compound & system & functional & remark & result \\
\hline
GaN(0001), with three F for every four top Ga atoms & recoil ejection of Ga from the surface, kick along the outward normal to the Ga atom, which has 3 Ga-N and 2 Ga-F bonds to the surface and lies 1.78 Å below the highest atom, 1.05 nm² cell at 0 K, one trajectory after a recoil of 15.05 eV & r2SCAN molecular dynamics & - & outward normal displacement of Ga at t = 8.36 fs 0.53 Å; outward normal displacement of Ga at t = 17.52 fs 1.07 Å; outward normal displacement of Ga at t = 26.14 fs 1.51 Å; outward normal displacement of Ga at t = 37.35 fs 2.05 Å; outward normal displacement of Ga at t = 49.13 fs 2.59 Å; outward normal displacement of Ga at t = 59.23 fs 3.03 Å \\
zb-ZnS(110) at one H2S per top-layer Zn, with 1/3 of the H2S dissociated into SH and H & reaction S-H* + ZnEt2 → S-ZnEt* + C2H6 (first ligand exchange), cell cross-section 1.22 nm² parallel to the surface & HSE06-D3(BJ)//r2SCAN+rVV10 & r2SCAN+rVV10 missed its lab check on barriers; the reference surface relaxed to a lower form & ΔE‡ (from the adsorbed state) 0.30 eV; ETS relative to separated reactants -0.48 eV; backward barrier from the adsorbed products 2.14 eV; overall activation energy, largest rise from any state to a later one, with desorption included 0.30 eV \\